DFT results

crystal  system  theory  remark  result
Ag at the Σ5 (210)[001] symmetric tilt grain boundary in fcc Ir  one solute atom per 0.83 nm²  DFT-PBEsol  the same calculation in r2SCAN missed its lab check  solute segregation energy to the lowest-energy site from a substitutional site in bulk Ir (negative if bound) -0.98 eV
interfacial Si in the Ir(111)/N-TiN(111) coincidence interface (N-terminated TiN)  solute at the most stable interstitial site, one per 1.02 nm², 16:13 coincidence cell, 13.9° rotation, TiN strained by 0.8% and 0.8%  DFT-r2SCAN  not checked against measurements; an idealized interface, with no sites tried inside the TiN  ΔE_seg (bulk Ir substitutional reference, negative = exothermic segregation) -1.12 eV